19H-silicon carbide (P3m1), (11-20) biaxial strain, ε = +1.5% | GFN1-xTB (tight binding) | electron effective mass: 0.63 m0; vs measured: unstrained SiC (α, wurtzite, P63mc): electron mass = 0.6 m_e
δ-molybdenum mononitride (P63mc), +2.25% [0001] uniaxial strain | PET-MAD-S 1.6 (machine-learned potential) | elastic strain energy: 6.079 meV per atom | axial stress under uniaxial loading (tensile positive): 8.969 GPa